Computed values

Calculations on XeF2 in I4/mmm (+1.5% uniaxial strain along [001]) with DD-PBE0 yield a computed minimum direct energy gap of 7.305 eV.
Calculations on KSeO₄ in P1̄ (+2.25% uniaxial strain along [100]) with HSE06 yield a computed minimum direct energy gap of 5.699 eV, a strain energy E_s of 0.324 meV per atom and a uniaxial tensile stress (negative in compression) of 0.366 GPa.
Calculations on BaSnF₆ in Fm3̄m (-1.6% biaxial strain in the (111) plane) with GW (G0W0 from r²SCAN) yield a computed minimum direct energy gap of 10.46 eV.
Calculations on Mg₂AsBiO₆ in R3 with LDA yield a computed minimum direct energy gap of 2.713 eV.
With GW (G0W0 from PBE), we obtain for Ca₄MgTe₅ in R3̄m (at 3 GPa) a computed minimum direct energy gap of 3.412 eV.
Calculations on SrOs₂O₆ in P6₃/mcm with LDA (remark: doubtful: the gap is so narrow that the bands may be crossed or inverted) yield a computed minimum direct energy gap of 0.019 eV.
With GW (G0W0 from r²SCAN), we obtain for C11H15CuCl2N2O2 in P1 (on the lattice of C11H15AuCl2N2O2) a computed minimum direct energy gap of 2.682 eV.
With B3LYP, we obtain for Mg₂BO₃F in R3̄c a computed minimum direct energy gap of 6.745 eV, a G_VRH of 21.76 GPa, a Hill Young's modulus E_H of 59.76 GPa, a c11 of 164.5 GPa, a c12 of 64.86 GPa and a c13 of 51.12 GPa.
Calculations on double perovskite LiLa₂NbO₆ with B1WC yield a computed minimum direct energy gap of 5.058 eV.
Calculations on CdZnS₂ in P4̄m2 (+0.8% biaxial strain in the (110) plane) with HSE06@PBE yield a computed minimum direct energy gap of 2.434 eV.
With HSE12s, we obtain for palmierite-type Ba₃Nb₂O₈ a computed minimum direct energy gap of 6.468 eV.
Calculations on SiH₂F₂ in C2/c with evGW0@r²SCAN yield a computed minimum direct energy gap of 11.29 eV.
With HSE06, we obtain for In2S3 in Cm a computed minimum direct energy gap of 1.925 eV. When In2S3 (β, tetragonal, spinel type, I41/amd) is measured, the smallest direct gap is 2.03 eV.
With HSE06, we obtain for LaPS in Pnma (+1.5% uniaxial strain along [100]) a computed minimum direct energy gap of 1.312 eV, a strain energy E_s of 1.967 meV per atom and a uniaxial tensile stress (negative in compression) of 1.860 GPa.
With evGW@r²SCAN, we obtain for C8H6F3NO in P-1 (at 3 GPa) a computed minimum direct energy gap of 6.199 eV.
With r²SCANh, we obtain for Cd₄Zn₂S₃Te₃ in P3m1 a computed minimum direct energy gap of 1.081 eV.
Calculations on Sr₃Cu₂Zn₂As₄ in P3̄m1 with HSEsol yield a computed minimum direct energy gap of 0.469 eV.
With B3LYP, we obtain for ScAlN₂ in Cm a computed minimum direct energy gap of 2.241 eV.
With optB88-vdW, we obtain for Cs₂AuH₅ in I4mm (-3% biaxial strain in the (001) plane, other dimensions held) a computed minimum direct energy gap of 1.172 eV.
With HSE06+D3, we obtain for C2N4O4S3 in C2/c a computed minimum direct energy gap of 2.805 eV.
With HSE12, we obtain for Rb₂KCu₃Bi₂ in R3̄m a computed minimum direct energy gap of 2.001 eV and an optical transition energy (median) of 3.659 eV.
Calculations on Cd₃Mg₂S₃Te₂ in I4̄m2 with r2SCAN yield a computed minimum direct energy gap of 1.454 eV.
With LAK, we obtain for HfGeO₄ in Cmmm a computed minimum direct energy gap of 2.422 eV.
Calculations on K₂CdSnCl₆ in R3 with r2SCAN yield a computed minimum direct energy gap of 3.146 eV.